DFT (r2SCAN) run on Zr2Ir4SnSi (C2/m), 2 + 2 superlattice finished: mean bond length at the Si site for 9-fold coordination = 2.669 angstrom, mean bond length at the Sn site for 9-fold coordination = 2.786 angstrom